β-WB (space group Cmcm, #63), (150) face; r²SCAN; work function 4.73 eV
CoNiSi4 (space group P4/mmm, #123), (101) face, slab: large; the study of adsorption in BEEF-vdW (on RPBE's structures); spread of the adsorption energy of H over BEEF-vdW's ensemble 0.12 eV; spread of the adsorption energy of N over BEEF-vdW's ensemble 0.34 eV; spread of the adsorption energy of H less that of N over BEEF-vdW's ensemble 0.43 eV
SnSe (space group Cmcm, #63); r²SCAN+rVV10; formation energy -0.44 eV/atom; vs expt.: SnSe (Pnma): formation enthalpy = -88.6 kJ/mol
Ti3GeSiN6 (space group P21/m); r²SCAN; bulk modulus 116 GPa
Li5Au6Al (space group P2/m, #10), (121) face; r²SCAN; work function 3.98 eV
Ni2ZnGa (space group P4/mmm, #123); r²SCAN; shear modulus 40 GPa; Young's modulus 111 GPa
LaTiSbO6 (space group P312); HSE06; static dielectric constant 21.2
CsHf5N6 (space group R-3m); r²SCAN; bulk modulus 188 GPa
Zr5InBi3 (space group P63/mcm, #193), (0001) face; r²SCAN; surface energy 1.22 J/m2
Na2La2Hg3 (space group I4/mmm, #139); r²SCAN+rVV10 (remark: the magnetic order is undecided); largest atomic moment 0.10 μB; magnetisation 0.03 T; size of the spin polarisation at Fermi level 11 %
LiZn8Be6AlS16 (space group P1, #1), phosphorus on the sulfur site (PS); the study of a defect (r²SCAN+rVV10, against HSE06's band edges); defect's formation energy in mid-gap, under the growth that favours it 0.86 eV
BaHf12Se8 (space group P4/mmm, #123); r²SCAN; theoretical band gap 0.00 eV